{"compound": "Ba2NiPoO6", "space_group": "C2/m", "method": "r2SCAN+U", "hole effective mass along b [m0]": 0.79, "hole effective mass mh* at 20° from [001] [m0]": 14}
{"compound": "BiNi2FeO6", "space_group": "R3, rhombohedral", "method": "r2SCAN+U", "basal-plane hole effective mass [m0]": 4.0, "effective mass of holes in the c direction [m0]": 4.5}
{"compound": "CaGa2VO6", "space_group": "C2/c, monoclinic", "method": "r2SCAN+U", "mh at 5° to [100] [m0]": 8.3}
{"compound": "Rb2Co2PdS4", "space_group": "C2/m, monoclinic", "method": "r2SCAN meta-GGA", "hole effective mass mh* at 3° from [001] [m0]": 5.7, "effective mass of holes at 3° to the bc-plane normal [m0]": 43}
{"compound": "Rb2MoS4", "space_group": "Pnma, orthorhombic", "method": "r2SCAN+rVV10", "hole effective mass along b [m0]": 0.88, "effective mass of holes in the c direction [m0]": 2.5, "hole effective mass along the a axis [m0]": 5.5}
{"compound": "SrZn3(CO3)4", "space_group": "R32", "method": "r2SCAN meta-GGA", "basal-plane hole effective mass [m0]": 2.7, "effective mass of holes in the c direction [m0]": 7.7}
{"compound": "TlAlPo2", "space_group": "I4/mcm, tetragonal", "method": "r2SCAN+rVV10", "basal-plane hole effective mass [m0]": 0.34, "effective mass of holes in the c direction [m0]": 3.9}
{"compound": "K3Na3CuBr8", "space_group": "C2/m, monoclinic", "method": "r2SCAN+rVV10", "hole effective mass along b [m0]": 1.8}
{"compound": "Cd2PtPuO6", "space_group": "C2/m, monoclinic", "method": "r2SCAN meta-GGA", "hole effective mass along b [m0]": 1.4, "effective mass of holes in the c direction [m0]": 2.2}
{"compound": "schafarzikite-type ZnSb2O4", "method": "r2SCAN meta-GGA", "basal-plane hole effective mass [m0]": 2.4, "effective mass of holes in the c direction [m0]": 1.6}
{"compound": "Na2LiCrF6", "space_group": "P2_1/c, monoclinic", "method": "r2SCAN+U", "effective mass of holes at 5° to the ab-plane normal [m0]": 8.5, "hole effective mass along b [m0]": 13, "mh at 5° to [100] [m0]": 15}
{"compound": "C14H10F2N2", "space_group": "P2_1/c, monoclinic", "method": "r2SCAN+rVV10", "hole effective mass along the a axis [m0]": 1.6, "hole effective mass along b [m0]": 6.9, "effective mass of holes in the c direction [m0]": 21}
{"compound": "PuBr4", "space_group": "C2/c, monoclinic", "method": "r2SCAN+rVV10", "mh* at 2° from [101] [m0]": 1.3, "hole effective mass along b [m0]": 4.1, "effective mass of holes at 28° to the ab-plane normal [m0]": 30}
{"compound": "ZnOs2O6", "space_group": "P4_2/mnm, tetragonal", "method": "r2SCAN meta-GGA", "basal-plane hole effective mass [m0]": 1.8}
{"compound": "Cr2O5", "space_group": "Cmcm", "method": "r2SCAN+U+rVV10", "effective mass of holes in the c direction [m0]": 5.4, "hole effective mass along the a axis [m0]": 11}
{"compound": "C4H10CuN12", "space_group": "P2_1/c, monoclinic", "method": "r2SCAN+rVV10", "effective mass of holes at 20° to the bc-plane normal [m0]": 3.4, "hole effective mass along b [m0]": 9.8, "hole effective mass mh* at 20° from [001] [m0]": 19}